{"compound": "fcc Co", "system": "(1 1 1) slab, d_slab = 8.0 Å", "method": "r2SCAN", "work function Φ [eV]": 5.12, "measured": "Co (fcc, Fm-3m): work function = 5 eV"}
{"compound": "Rh3Ni4", "space_group": "I4/mmm, tetragonal", "system": "(1 0 1) slab, d_slab = 7.8 Å", "method": "r2SCAN", "work function Φ [eV]": 4.44}
{"compound": "Nb2Ir2In", "space_group": "P4/mbm, tetragonal", "system": "(1 0 1) slab, d_slab = 9.6 Å", "method": "r2SCAN", "work function Φ [eV]": 4.00}
{"compound": "HfCo2P2", "space_group": "P-3m1", "system": "(11-20) surface, 12.7 Å film", "method": "r²SCAN+rVV10", "work function Φ [eV]": 4.54}
{"compound": "InBi", "space_group": "P-6m2, hexagonal", "system": "(11-20) slab, d_slab = 15.4 Å", "method": "optPBE-vdW", "work function Φ [eV]": 3.95}
{"compound": "LiLaGe2", "space_group": "Pnma", "system": "(001) surface, 10.8 Å film", "method": "r2SCAN", "work function Φ [eV]": 3.38}
{"compound": "Hf8Al", "space_group": "I4/mmm, tetragonal", "system": "(1 1 0) slab, d_slab = 13.2 Å", "method": "PBEsol", "work function Φ [eV]": 4.21}
{"compound": "Ir2PdSi2", "space_group": "P4/mbm", "system": "(100) surface, 17.5 Å film", "method": "HSE06", "work function Φ [eV]": 5.02}